Formula; Space group; System; Functional; Remark; Net spin on the atom (in its Voronoi cell) [electrons]
diamond cubic Si; Fd-3m; Se on Si's site next to interstitial O, charge +1, spin 1/2, about Cs symmetry, nucleus: Si with 4 Si at 2.35 to 2.37 Å, 5.82 Å from the atom with the most spin, mean of 2 alike; DD-PBE0 on HSE06 geometries; probably depends on the cell's size; 0.007
ordered Hf0.5Zr0.5O2; Pc; complex of tungsten substituting for hafnium and a zirconium monovacancy, polar orthorhombic phase, Hf and Zr in alternate (001) planes, charge -3, spin 1/2, about C1 symmetry, nucleus: Zr with 7 O at 2.03 to 2.26 Å, 3.75 Å from the atom with the most spin; PBEsol on HSE06 geometries; -; 0.015
baddeleyite (zirconium(IV) oxide); -; complex of fluorine substituting for oxygen and hafnium substituting for zirconium, charge 0, spin 1/2, on the O site with 3 Zr at a mean 2.09 Å, about C1 symmetry, nucleus: Hf with 6 O at 2.04 to 2.24 Å and 1 F at 2.12 Å, part of the defect, 4.18 Å from the atom with the most spin; r²SCAN on HSE06 geometries; -; 0.003
α-aluminum(III) oxide; -; complex of zinc substituting for aluminum and zirconium substituting for aluminum, charge -1, spin 1/2, about C1 symmetry, nucleus: Zr with 6 O at 1.96 to 2.23 Å, part of the defect and with the most spin; r²SCAN on HSE06 geometries; -; 0.698